SiC (P63mc), interstitial O at the Si core of the basal 30° Shockley partial, 4H polytype, Burgers vector 1/3⟨1-100⟩, line along ⟨11-20⟩, glide plane (0001), core structure: glide set, with its core atoms paired along the line, one defect per 12.3 Å of line by r2SCAN meta-GGA (remark: not checked against measurements) → transition level above the bulk valence band (0/-2, in the bulk) 2.03 eV
Si vacancy near the interface of a ZrO2/SiO2 stack on Si(001), upper Si(001)/SiO2 interface 1, 7.2 Å into the Si, site with 4 Si bonding partners, EF at the VBM of Si, against Si by HISS (remark: one site in one model; the defect moves or rebonds away from this site; not checked against measurements) → formation energy (charge -1) 5.49 eV
amorphous phase of InGaZnO4 (270 K/ps quench), In atom (neighbours O at 2.10, 2.12, 2.15, 2.17 and 2.25 Å; H at 2.30 Å; nearest metal Zn at 3.07 Å; 2.28 Å from the defect) at an O vacancy holding one H (charge 0; as H on metal; the missing O was bonded to 2 In, 1 Ga and 1 Zn; nearest metals Ga at 1.8 Å, Zn at 2.0 Å, In at 2.3 Å, In at 3.6 Å and In at 3.7 Å) by r2SCAN meta-GGA (remark: not checked against measurements; a learned potential made the glass; this method's Ga and In couplings were 30 to 70% too small in two measured radicals; the isotropic part lacks core polarization; this form is never the stable one in HSE06) → isotropic ¹¹⁵In hyperfine coupling 80.3 MHz, principal ¹¹⁵In hyperfine value (smallest in size) 78.2 MHz, principal ¹¹⁵In hyperfine value (middle in size) 78.8 MHz, principal ¹¹⁵In hyperfine value (largest in size) 83.9 MHz
cluster of 3 cobalt atoms on hydroxylated monoclinic HfO2(-111) with terminal and bridging OH densities of 2.3 and 2.3 per nm², lowest-energy isomer identified, without surface reaction by DFT (PBEsol) (remark: the same calculation in r2SCAN+rVV10 missed its lab check; rests on an intact structure that is metastable against reacting with the surface) → binding energy per atom against isolated adatoms (positive if bound) 0.61 eV, energy to detach one atom as an isolated adatom 1.30 eV, energy per atom relative to the bulk metal 2.34 eV, binding energy per atom against free atoms (positive if bound) 3.48 eV
clean (100) facet of ZrN, ordered monolayer of the carboxylic acid C13H26O2 (R-COOH → RCOO* + ½ H2, R = dodecyl), coverage 4.77 molecules nm⁻², 1 per surface cell by r2SCAN+rVV10 on rev-vdW-DF2 geometries (remark: not checked against measurements) → reaction energy per molecule (from the uncoated surface and the gas, negative if favourable) -4.08 eV, work function of the uncoated surface 2.28 eV
reaction Ni(EtCp)* + H* → Ni* + EtCpH* on Al-terminated NiAl(100), EtCpH: 1-ethylcyclopentadiene by harmonic transition-state theory on RPBE//rev-vdW-DF2 (remark: the saddle is only one stage's, and another may be higher; DFT didn't follow the whole path; the saddle is mainly another motion than the bond's breaking) → log10 of the forward rate constant in s⁻¹ (200 °C, per site at unit coverages) -11.7, log10 of the forward rate constant in s⁻¹ (300 °C, per site at unit coverages) -7.7, log10 of the forward rate constant in s⁻¹ (400 °C, per site at unit coverages) -5.0, log10 of the backward rate constant in s⁻¹ (300 °C, per site at unit coverages) -2.0
amorphous In-Ga-Zn oxide (In:Ga:Zn = 1:3:2), O atom (bonded to 1 Ga and 3 Zn at 1.87 to 2.19 Å), defect-free, quenched sample 8 by HSE06 on r2SCAN geometries (remark: such values missed their lab check; a learned potential made the glass) → quadrupole coupling C_Q of ¹⁷O -3.17 MHz
free-standing (001) slab of monoclinic (P21/c) Hf0.5Zr0.5O2 with 6 cation layers, layer-ordered Hf/Zr, (2×1) surface cell, no adsorbates, 2 Lu on Hf sites with 1 O vacancy per 53 Å² cell, dopants in the middle layers by PBEsol on r2SCAN+rVV10 geometries (remark: not checked against measurements) → solution energy (taking up bixbyite Lu2O3 and giving off monoclinic HfO2) 0.531 eV per Lu